[HSE06 + spin-orbit coupling] spinel CuInSnS₄ [Imma], holes in the valence band: S at carrier concentration 1e+18 cm⁻³ and T = 600 K = 772 μV K⁻¹, S at carrier concentration 1e+19 cm⁻³ and T = 600 K = 574 μV K⁻¹, S at carrier concentration 1e+20 cm⁻³ and T = 600 K = 376 μV K⁻¹, S at carrier concentration 1e+21 cm⁻³ and T = 600 K = 179 μV K⁻¹
[HSE06 + spin-orbit coupling] MgHgSe₂ [R3m], holes in the valence band: S at carrier concentration 1e+18 cm⁻³ and T = 600 K = 574 μV K⁻¹, S at carrier concentration 1e+19 cm⁻³ and T = 600 K = 379 μV K⁻¹, S at carrier concentration 1e+20 cm⁻³ and T = 600 K = 204 μV K⁻¹, S at carrier concentration 1e+21 cm⁻³ and T = 600 K = 78 μV K⁻¹
[HSE06 + spin-orbit coupling] LaY7O12 [I212121], electrons: S at carrier concentration 1e+18 cm⁻³ and T = 600 K = -507 μV K⁻¹, S at carrier concentration 1e+19 cm⁻³ and T = 600 K = -311 μV K⁻¹, S at carrier concentration 1e+20 cm⁻³ and T = 600 K = -135 μV K⁻¹, S at carrier concentration 1e+21 cm⁻³ and T = 600 K = -16 μV K⁻¹
[HSE06 + spin-orbit coupling] Ca2P2O7 [P21/c], holes (remark: The holes are so heavy that they may hop rather than move in bands, which the calculation assumes): S at carrier concentration 1e+18 cm⁻³ and T = 600 K = 809 μV K⁻¹, S at carrier concentration 1e+19 cm⁻³ and T = 600 K = 610 μV K⁻¹, S at carrier concentration 1e+20 cm⁻³ and T = 600 K = 412 μV K⁻¹, S at carrier concentration 1e+21 cm⁻³ and T = 600 K = 212 μV K⁻¹